At the a mean-field microkinetic model on optB88-vdW//rev-vdW-DF2 (worse than guessing on published processes) level, thermal ALD of Rh on the Rh(211) surface from alternating pulses of [RhCl(CO)2]2 and H2O (doses: 10 Pa for 2 s then 100 Pa for 10 s, with 5 s purges) (remark: this model missed its lab check; every site acts as a step edge in the model; the model has no sink for the precursor's carbon, so any that stays limits growth; no growth of Rh; that may be false, as this functional puts deposition too far uphill) shows a net growth per cycle of rhodium at a deposition temperature of 100 °C of 0.00 atoms/nm².